- V₄AuC₂S (P6̄m2, no. 187): DFT (PBEsol) elastic stiffness c33 339.6 GPa, elastic stiffness c44 99.56 GPa, VRH Poisson's ratio 0.295, longitudinal acoustic velocity (polycrystalline average) 6.550 km s⁻¹, S-wave velocity of the polycrystalline material 3.533 km s⁻¹, elastic Debye temperature θ_D 520.0 K
- Y₂Ga (I4/mcm, no. 140): DFT (PBEsol) elastic stiffness c33 85.02 GPa, elastic stiffness c44 25.78 GPa, Drude ħω_p (rms average over x, y and z) 2.850 eV, intraband plasma frequency ω_p (E ∥ ab) 2.486 eV, bare c-axis plasma frequency ω_p,c 3.465 eV, ρ_0λ averaged over transport directions 14.59 10⁻¹⁶ Ω m²
- NbMo₃ (P4₂/mmc, no. 131): DFT (PBEsol) elastic stiffness c33 430.9 GPa, elastic stiffness c44 43.70 GPa, VRH Poisson's ratio 0.369, longitudinal acoustic velocity (polycrystalline average) 5.930 km s⁻¹, S-wave velocity of the polycrystalline material 2.703 km s⁻¹, elastic Debye temperature θ_D 359.3 K
- Y₃Ni₂Au (P4/mmm, no. 123): DFT (PBEsol) elastic stiffness c33 149.0 GPa, elastic stiffness c44 33.45 GPa, VRH Poisson's ratio 0.335, longitudinal acoustic velocity (polycrystalline average) 4.162 km s⁻¹, S-wave velocity of the polycrystalline material 2.076 km s⁻¹, elastic Debye temperature θ_D 256.1 K
- LaAg4Al2 (I4/mmm): DFT (PBEsol) elastic stiffness c33 192.6 GPa, elastic stiffness c44 30.58 GPa, VRH Poisson's ratio 0.343, longitudinal acoustic velocity (polycrystalline average) 4.283 km s⁻¹, S-wave velocity of the polycrystalline material 2.095 km s⁻¹, elastic Debye temperature θ_D 263.7 K
- Cs₂CdCl₃I (I4mm, no. 107): DFT (LDA) elastic stiffness c33 35.92 GPa, elastic stiffness c44 2.15 GPa, VRH Poisson's ratio 0.357, longitudinal acoustic velocity (polycrystalline average) 2.702 km s⁻¹, S-wave velocity of the polycrystalline material 1.274 km s⁻¹, elastic Debye temperature θ_D 131.7 K
- Cs₂CaS₂O₈ (R3̄m, no. 166): DFT (PBEsol) elastic stiffness c33 25.54 GPa, elastic stiffness c44 19.84 GPa, VRH Poisson's ratio 0.327, longitudinal acoustic velocity (polycrystalline average) 3.211 km s⁻¹, S-wave velocity of the polycrystalline material 1.630 km s⁻¹, elastic Debye temperature θ_D 216.4 K
- WAlB₄ (P6/mmm, no. 191): DFT (PBEsol) elastic stiffness c33 428.8 GPa, elastic stiffness c44 70.34 GPa, VRH Poisson's ratio 0.262, longitudinal acoustic velocity (polycrystalline average) 7.207 km s⁻¹, S-wave velocity of the polycrystalline material 4.093 km s⁻¹, elastic Debye temperature θ_D 661.8 K
- SrAu₂AgAl₂ (P3̄m1, no. 164): DFT (PBEsol) elastic stiffness c33 89.17 GPa, elastic stiffness c44 29.91 GPa, Drude ħω_p (rms average over x, y and z) 5.170 eV, intraband plasma frequency ω_p (E ∥ ab) 6.221 eV, bare c-axis plasma frequency ω_p,c 1.664 eV, ρ_0λ averaged over transport directions 16.92 10⁻¹⁶ Ω m²
- Co₃ZnAl₂ (P4/mmm, no. 123): DFT (PBEsol) elastic stiffness c33 294.9 GPa, elastic stiffness c44 150.4 GPa, VRH Poisson's ratio 0.247, longitudinal acoustic velocity (polycrystalline average) 6.913 km s⁻¹, S-wave velocity of the polycrystalline material 4.008 km s⁻¹, elastic Debye temperature θ_D 591.1 K
- Li₂RaSnSe₄ (I4̄2m, no. 121): DFT (PBEsol) elastic stiffness c33 42.21 GPa, elastic stiffness c44 15.31 GPa, VRH Poisson's ratio 0.293, longitudinal acoustic velocity (polycrystalline average) 3.280 km s⁻¹, S-wave velocity of the polycrystalline material 1.773 km s⁻¹, elastic Debye temperature θ_D 195.8 K
- Co₂AlGe₂ (P3̄m1, no. 164): DFT (PBEsol) elastic stiffness c33 362.9 GPa, elastic stiffness c44 61.24 GPa, VRH Poisson's ratio 0.297, longitudinal acoustic velocity (polycrystalline average) 5.905 km s⁻¹, S-wave velocity of the polycrystalline material 3.170 km s⁻¹, elastic Debye temperature θ_D 445.9 K
- ordered LiBa₀.₅Ca₀.₅Sb (P3̄m1, no. 164): DFT (PBEsol) elastic stiffness c33 62.34 GPa, elastic stiffness c44 30.14 GPa, VRH Poisson's ratio 0.185, longitudinal acoustic velocity (polycrystalline average) 4.117 km s⁻¹, S-wave velocity of the polycrystalline material 2.559 km s⁻¹, elastic Debye temperature θ_D 279.9 K
- LiLaNCl (R3m): DFT (PBEsol) elastic stiffness c33 70.72 GPa, elastic stiffness c44 7.88 GPa, VRH Poisson's ratio 0.361, longitudinal acoustic velocity (polycrystalline average) 4.033 km s⁻¹, S-wave velocity of the polycrystalline material 1.880 km s⁻¹, elastic Debye temperature θ_D 234.1 K
- Sc₃ZrSb₂ (P4̄m2, no. 115): DFT (PBEsol) elastic stiffness c33 180.2 GPa, elastic stiffness c44 36.92 GPa, Drude ħω_p (rms average over x, y and z) 2.865 eV, intraband plasma frequency ω_p (E ∥ ab) 3.279 eV, bare c-axis plasma frequency ω_p,c 1.767 eV, ρ_0λ averaged over transport directions 18.56 10⁻¹⁶ Ω m²
- Y3ZnAl3Si2 (P-62m): hybrid DFT (HSE06) elastic stiffness c33 159.9 GPa, elastic stiffness c44 78.84 GPa, VRH Poisson's ratio 0.224, longitudinal acoustic velocity (polycrystalline average) 6.145 km s⁻¹, S-wave velocity of the polycrystalline material 3.666 km s⁻¹, elastic Debye temperature θ_D 448.3 K